Simulation summary

reaction AlH2(Me-amd)* → AlH(Me-amd)* + H* on Rh(111), Me-amd: N,N'-dimethylacetamidinate by harmonic transition-state theory on RPBE//rev-vdW-DF2 (remark: a bond is so stretched that an adsorbate may be little more than its pieces; the path may not begin at the reactant's pose; no saddle was found on the path) => log10 of the forward rate coefficient in s⁻¹ at 200 °C 12.9, log10 of the forward rate coefficient in s⁻¹ at 300 °C 12.9, log10 of the forward rate coefficient in s⁻¹ at 400 °C 12.8
reaction CO* → C* + O* on Ni/Si-terminated NiSi(111) precovered with 13.0 Si per nm², 1.16 nm² of surface per periodic cell by harmonic transition-state theory on optB88-vdW//rev-vdW-DF2 (remark: the same calculation in rev-vdW-DF2 missed its lab check on clean surfaces' barriers; the surface itself rearranges) => log10 of the forward rate coefficient in s⁻¹ at 200 °C 7.1, log10 of the forward rate coefficient in s⁻¹ at 300 °C 8.0, log10 of the forward rate coefficient in s⁻¹ at 400 °C 8.6, log10 of the reverse rate constant in s⁻¹ at 300 °C, per site at unit coverages -5.2, log₁₀ of the surface reaction probability per collision from the gas phase at 300 °C -6.1
detachment of (CH3)3CNH2 from the Mo center of Mo((CH3)3CNH2)(NH2)* yielding Mo(NH2)* and (CH3)3CNH2* on the Mo/N termination of β-Mo2N(001) by harmonic transition-state theory on RPBE//rev-vdW-DF2 (remark: an earlier saddle may be higher) => log10 of the forward rate coefficient in s⁻¹ at 200 °C -0.1, log10 of the forward rate coefficient in s⁻¹ at 300 °C 2.2, log10 of the forward rate coefficient in s⁻¹ at 400 °C 3.8, log10 of the reverse rate constant in s⁻¹ at 300 °C, per site at unit coverages 6.2
the reaction CHCHCHCHC* + O* → CCHCHCHC* + OH* on Ru(10-11) by harmonic transition-state theory on optB88-vdW//rev-vdW-DF2 (remark: the same calculation in rev-vdW-DF2 missed its lab check on barriers) => log10 of the forward rate constant in site⁻¹ s⁻¹ at 200 °C and unit coverages 0.2, log10 of the forward rate constant in site⁻¹ s⁻¹ at 300 °C and unit coverages 2.5, log10 of the forward rate constant in site⁻¹ s⁻¹ at 400 °C and unit coverages 4.1, log10 of the reverse rate constant in s⁻¹ at 300 °C, per site at unit coverages 4.4
surface reaction CH3C(CH)N(ads) + O(ads) → CH2C(CH)N(ads) + OH(ads) on Mo(111) by harmonic transition-state theory on r2SCAN+rVV10//rev-vdW-DF2 (remark: the same calculation in rev-vdW-DF2 missed its lab check on barriers) => log10 of the forward rate constant in site⁻¹ s⁻¹ at 200 °C and unit coverages 1.5, log10 of the forward rate constant in site⁻¹ s⁻¹ at 300 °C and unit coverages 3.4, log10 of the forward rate constant in site⁻¹ s⁻¹ at 400 °C and unit coverages 4.7, log10 of the reverse rate constant in s⁻¹ at 300 °C, per site at unit coverages 8.3
reaction Ir(acac)3* → Ir(CH3C(O)CC(CH3)O)(acac)2* + H* on Ir(111) precovered with 23.6 B per nm², 1.61 nm² cell, acac: acetylacetonate by harmonic transition-state theory on rev-vdW-DF2 (remark: this method missed its lab check on clean surfaces' barriers; the search may have missed a lower arrangement of the layer) => log10 of the forward rate coefficient in s⁻¹ at 200 °C -2.1, log10 of the forward rate coefficient in s⁻¹ at 300 °C 0.6, log10 of the forward rate coefficient in s⁻¹ at 400 °C 2.4, log₁₀ of the surface reaction probability per collision from the gas phase at 300 °C -5.3
surface reaction CH4(a) → CH3(a) + H(a) on the Si termination of HfSi(210) (unit cell axes b < c < a) by harmonic transition-state theory on optB88-vdW//rev-vdW-DF2 (remark: the same calculation in rev-vdW-DF2 missed its lab check on barriers) => log10 of the forward rate coefficient in s⁻¹ at 200 °C 1.8, log10 of the forward rate coefficient in s⁻¹ at 300 °C 3.6, log10 of the forward rate coefficient in s⁻¹ at 400 °C 4.9, log10 of the reverse rate constant in s⁻¹ at 300 °C, per site at unit coverages 9.7, log₁₀ of the surface reaction probability per collision from the gas phase at 300 °C -8.1
surface step cyclo[CH(SiCl3)CHCHCHCH]* → (Cp)* + SiCl3* on the Si-terminated C54-TiSi2(111) surface by harmonic transition-state theory on optB88-vdW//rev-vdW-DF2 (remark: the same calculation in rev-vdW-DF2 missed its lab check on barriers; a lower path, on which other bonds change too, may exist) => log10 of the forward rate coefficient in s⁻¹ at 200 °C 0.0, log10 of the forward rate coefficient in s⁻¹ at 300 °C 2.3, log10 of the forward rate coefficient in s⁻¹ at 400 °C 3.9, log₁₀ of the surface reaction probability per collision from the gas phase at 300 °C -9.2